DFT-r2SCAN run on RuIrCu3Al5 [Cm] finished: average distance between Ir and its 12 nearest neighbours = 2.657 Å, average distance between Ru and its 12 nearest neighbours = 2.647 Å
SOGGA run on NpAl2 [Fd-3m], Ta-on-Np substitution (Ta_Np), substitution level 1/8 (remark: doubtful: it includes the strain energy of another functional's geometry) finished: substitutional energy = -0.07 eV
DFT-HSE06 run on Cs2RbMnO4 [Imm2], (100) surface, 9.4 Å film finished: surface energy σ = 0.32 J/m²
DFT-r2SCAN run on CrPO4F [C2/c], neutral P self-interstitial (P_i), calculated in a cell of 28 atoms finished: total spin magnetic moment of the cell = 13 μB, largest local magnetic moment (spin contribution) = 3.294 μB
SevenNet-0 (machine-learned potential) run on (110) CrRh2Te4 surface [C2/m], slab thickness = 3.8 Å finished: surface energy σ = 0.38 J/m²
DFT-HSE06 run on BaNiGa3 [I4mm], (100) surface, 6.6 Å film finished: calculated energy band gap = 0.00 eV
DFT-HSE06 run on CaAl2Te4 [I422], Sb-on-Te substitution (Sb_Te), substitution level 1/16 finished: calculated electronic gap between occupied and empty levels = 0.857 eV, total spin magnetic moment of the cell = 1 μB, largest local magnetic moment (spin contribution) = 0.450 μB
PET-OMat-S (machine-learned potential) run on Hf4MoWSi4 [P4/m] finished: cell volume per atom = 16.7 Å³/atom
AM05 run on MgLa3O [Pm-3m], neutral Mg vacancy (V_Mg), calculated in a cell of 40 atoms finished: D(E) averaged from about 0.4 eV below to about 0.4 eV above EF = 0.957 states/eV per atom
M11-L run on Ir7Ga [Fm-3m] finished: D(E) averaged from about 0.4 eV below to about 0.4 eV above EF = 0.642 states/eV per atom
DFT-r2SCAN run on (10-10) La3CoAl3Si2 surface [P-62m], slab thickness = 12.2 Å finished: D(E) averaged from about 0.2 eV below to about 0.2 eV above EF = 0.536 states/eV per atom
DFT-HSE06 run on Hf2AsP [R3m], neutral Hf vacancy (site 2 of 2), 52-atom cell, from the pure elements (remark: doubtful: it includes the strain energy of another functional's geometry) finished: E_f = 3.81 eV
DFT-PBEsol run on PbCdZn2Se4 [I-4] finished: elastic modulus C13 = 45.21 GPa, elastic modulus C33 = 54.63 GPa, elastic modulus C44 = 7.55 GPa, Voigt-Reuss-Hill Poisson ratio ν_VRH = 0.427, polycrystalline P-wave velocity = 3.244 km/s, transverse acoustic velocity vT in polycrystalline form = 1.161 km/s
r2SCAN+rVV10 run on FeNbF6 [Fm-3m], neutral Nb vacancy (V_Nb), calculated in a cell of 32 atoms finished: total spin magnetic moment of the cell = 17 μB, largest local magnetic moment (spin contribution) = 3.808 μB
DFT-PBEsol run on NbW4AlN6 [P3m1], Mo-on-W substitution (Mo_W) (site 4 of 4), x_Mo = 6.25% (remark: doubtful: the cells may differ in a second way, such as a distortion that only some of them made, so their differences needn't come from the stated change) finished: D(E) averaged from about 0.4 eV below to about 0.4 eV above EF = 0.573 states/eV per atom
DFT-r2SCAN run on NaZr3O6 [Cm] finished: lattice parameter along the a axis = 14.41 Å, b-axis lattice constant = 3.207 Å, c-axis lattice parameter = 5.587 Å, density = 5.055 g cm⁻³, mean nearest-neighbor separation = 2.100 Å, ∠(a, c) of the conventional cell = 92.32 degrees